DFT results

crystal; space group; case; theory; remark; formation energy [eV]
SrCaTe4; P4/nbm, #125; neutral V_Ca defect, 24-atom cell, chemical potentials of the pure elements; AM05; doubtful: it includes the strain energy of another functional's geometry; 3.86
Y8PtGe3Te4; R-3m, #166; neutral V_Te defect (site 2 of 2), 32-atom cell, chemical potentials of the pure elements; BEEF-vdW; doubtful: it includes the strain energy of another functional's geometry; 3.73
Pt2Pd8Sn; P-1, #2; neutral V_Pt defect, 33-atom cell, chemical potentials of the pure elements; DFT-PBEsol; -; 1.61
CsRbHCl; R3m, #160; neutral V_H defect, 28-atom cell, chemical potentials of the pure elements; DFT-PBEsol; -; 0.83
Ga3Al4P7; R3, #146; neutral P_Ga defect, 28-atom cell, chemical potentials of the pure elements; r²SCAN+D3(BJ)-ATM; -; 3.12
Ca2Pt7CuP3; I-4m2, #119; neutral V_Ca defect, 26-atom cell, chemical potentials of the pure elements; r²SCAN+SOC; doubtful: it includes the strain energy of another functional's geometry; 4.09
CrMo3C2N2; P3m1; neutral C vacancy (next to 6 Mo), 32-atom cell, from the pure elements; PET-MAD-S 1.6 (machine-learned potential); -; 0.90
UWB4; Cmmm, #65; neutral V_U defect, 24-atom cell, chemical potentials of the pure elements; DFT (LDA); doubtful: it includes the strain energy of another functional's geometry; 4.46
Y6C3Se2; C2/m, #12; neutral V_Se defect, 33-atom cell, chemical potentials of the pure elements; PET-OMAD-S (machine-learned potential); -; 4.30
LiMgFeO3; C2, #5; neutral V_Fe defect, 36-atom cell, chemical potentials of the pure elements; mBEEF; doubtful: it includes the strain energy of another functional's geometry; 3.97
YNi11Si; C2/m, #12; neutral Y_Ni defect (next to 12 Ni, 1 Si and 1 Y), 26-atom cell, chemical potentials of the pure elements; hybrid DFT (HSE06); doubtful: it includes the strain energy of another functional's geometry; 0.82
CaNi3O4; Pm-3n, #223; neutral V_Ni defect, 32-atom cell, chemical potentials of the pure elements; optB88-vdW; doubtful: it includes the strain energy of another functional's geometry; 2.02
Ga2Al4N5P; P3m1, #156; neutral P_Al defect (site 4 of 4), 36-atom cell, chemical potentials of the pure elements; hybrid DFT (HSE06); doubtful: it includes the strain energy of another functional's geometry; 5.74
Pd5CuSn2; Pbam, #55; neutral Sn_Pd defect (site 2 of 3), 32-atom cell, chemical potentials of the pure elements; DFT (LDA); doubtful: it includes the strain energy of another functional's geometry; 0.96
NaAg3HfS4; P-43m; neutral Hf vacancy, 36-atom cell, from the pure elements; SCAN+rVV10; doubtful: it includes the strain energy of another functional's geometry; 8.34
Ge7S2SeTe4; Cm, #8; neutral S_Ge defect (site 7 of 7), 42-atom cell, chemical potentials of the pure elements; AM05; doubtful: it includes the strain energy of another functional's geometry; 1.18